Simulation summary

We ran LAK on r2SCAN geometries on an In atom (bonded to 5 O at 2.05 to 2.44 Å) in amorphous InGaZnO_x (In/Ga/Zn molar ratio 1/3/6) (pristine, quenched model 3) (remark: such values missed their lab check, which had only other elements; a learned potential made the glass) and found that its quadrupole coupling C_Q of ¹¹⁵In is -372 MHz. We ran DFT-r2SCAN on an In atom (with a share of the trapped electrons; neighbours O at 2.11, 2.18 and 2.29 Å; nearest metal Zn at 2.67 Å; 4.36 Å from the defect) at interstitial H (charge -1; as a hydroxyl; nearest metals Ga at 2.3 Å, In at 2.7 Å, In at 2.7 Å, Zn at 3.1 Å and In at 3.2 Å) in amorphous InGaZnO_x (In/Ga/Zn molar ratio 3/1/2) (remark: such values missed their lab check, which had only other elements; a learned potential made the glass; metals trap two of the electrons, and in HSE06 such forms are almost never as stable as charge +1; includes a lasting rearrangement of the glass) and found that its quadrupole coupling C_Q of ¹¹⁵In is -369 MHz and its field-gradient asymmetry η is 0.73. We ran ωB97M-V without VV10//ωB97X-D3(BJ) on gaseous HfF4(PMe3) (name: tetrafluoro(trimethylphosphine)hafnium) and found that its dipole moment is 6.48 D. When the elementary step SiBrI* → SiBr* + I* on the Si-terminated (210) surface of HfSi (cell with b < c < a) is calculated with optB88-vdW//rev-vdW-DF2 (remark: not checked against measurements), the reaction energy (each species adsorbed separately) is -0.17 eV. We ran rev-vdW-DF2 on the reaction MoCp2Cl* → MoCpCl* + (Cp)* on Mo(110) (remark: this method missed its lab check; further bonds break past the saddle) and found that its activation barrier from the adsorbed reactant is 0.51 eV. When silver cluster containing 3 atoms, supported on copper(100) (most stable horizontal arrangement) is calculated with r2SCAN+rVV10, the shortest Ag-Ag distance within the cluster is 2.73 Å, the shortest distance to a surface Cu atom is 2.55 Å, the net Bader charge on the cluster is -0.23 e, the net Hirshfeld spin moment on the cluster is 0.0 μB and the adhesion energy against the free cluster frozen in this shape (positive if bound) is 6.38 eV. When cleavage of chlorine from surface-bound SiClI₃, with SiI₃ and Cl both staying adsorbed, on C54-TiSi₂(111) terminated by silicon is calculated with optB88-vdW//rev-vdW-DF2 (remark: not checked against measurements), the reaction energy (each species adsorbed separately) is -0.89 eV. We ran DFT-r2SCAN on an In atom (neighbours O at 2.05, 2.10, 2.10, 2.18 and 2.35 Å; H at 2.30 Å; nearest metal Zn at 3.15 Å; 2.3 Å from the defect) at interstitial H (charge 0; as H on metal; nearest metals Zn at 1.8 Å, Zn at 2.0 Å, In at 2.3 Å, Ga at 2.7 Å and Ga at 3.1 Å) in amorphous InGaZnO4 (cooled at 270 K/ps) (remark: a learned potential made the glass; this form is never the stable one in HSE06) and found that its net s spin on the atom (in its PAW sphere) is -0.004 electrons, its net p spin on the atom (in its PAW sphere) is -0.004 electrons and its net d spin on the atom (in its PAW sphere) is 0.001 electrons. We ran r2SCAN-D4//ωB97X-D3(BJ) on the gas-phase electron-impact dissociative ionization InClI₂ + e⁻ → I⁺ + InClI + 2e⁻ (remark: not checked against measurements) and found that its thermochemical threshold energy at 0 K is 12.90 eV. We ran ωB97M-V/SMD//B3LYP-D4 on the aqueous cleavage of the B-O bond of B(OH)2-OSi(OH)3 (a cluster model of borosilicate glass) by OH⁻ with N(CH3)4⁺ (with 3 extra water molecules treated explicitly, 1 mol L⁻¹ preassembled etchant, via an associative pathway) (remark: this method missed its lab check) and found that its Gibbs energy of the reactant complex relative to the separated reactants (25 °C) is -28.8 kJ/mol, its Gibbs energy of the first transition state relative to the separated reactants (B-O forms and H transfer, 25 °C) is 3.3 kJ/mol, its Gibbs energy of the intermediate relative to the separated reactants (adduct, 25 °C) is -35.3 kJ/mol, its Gibbs energy of the second transition state relative to the separated reactants (B-O breaks, 25 °C) is 0.2 kJ/mol and its Gibbs energy of the product complex relative to the separated reactants (25 °C) is -32.0 kJ/mol. We ran rev-vdW-DF2//r2SCAN+rVV10 on CF₂ on Si(100)-(2×1) with each dimer atom capped by a single F (molecular adsorbate, areal density 0.85 nm⁻²) (remark: not checked against measurements; at best metastable, as a reacted form is lower in r2SCAN+rVV10) and found that its adsorption energy (negative if bound) is -0.27 eV. When the reactant-side complex on the gas-phase potential energy surface for MoO₂Br₂ + Si(OH)(NH₂)₃ → MoO(OSi(NH₂)₃)(OH)Br₂ (singlet; second reactant: a molecular model of a silanol on nitride; surface modeled: silicon nitride) is calculated with r2SCAN-D4//ωB97X-D3(BJ) (remark: not checked against measurements), the enthalpy at 298 K relative to the separated reactants is -78.5 kJ/mol. We ran HSE06 on r2SCAN geometries on an O atom (bonded to 3 In at 2.08 to 2.18 Å) in amorphous InGaZnO_x (In/Ga/Zn molar ratio 2/3/1) (pristine, quenched model 1) (remark: such values missed their lab check; a learned potential made the glass) and found that its quadrupole coupling C_Q of ¹⁷O is -4.64 MHz. When Si on O's site in α-Al2O3 [R-3c] is calculated with DFT-HSE06, the distance from the Si atom to its nearest neighbour, Al (charge -1) is 2.11 Å, the displacement of the Si atom from the lattice site (charge -1) is 0.21 Å, the distance from the Si atom to its nearest neighbour, Al (charge -2) is 2.10 Å and the displacement of the Si atom from the lattice site (charge -2) is 0.26 Å. When an isolated pair of neutral F and K atoms (lowest electronic state found, the interaction energy over the bare nuclei's repulsion) is calculated with scalar-relativistic r2SCAN (remark: not checked against measurements), the screening function (0.9 Å apart) is 0.0184, the screening function (1 Å apart) is 0.0128, the screening function (1.1 Å apart) is 0.00902, the screening function (1.2 Å apart) is 0.00623, the screening function (1.3 Å apart) is 0.00388 and the screening function (1.4 Å apart) is 0.00185. We ran RPBE at r2SCAN's lattice on a pair made of interstitial N and interstitial O in 4H-SiC (4H polytype, charge -1, Cs symmetry, local vibrational mode: the 3rd highest of 5) (remark: may lie within the host's longitudinal optical band) and found that its harmonic wavenumber is 999 cm-1.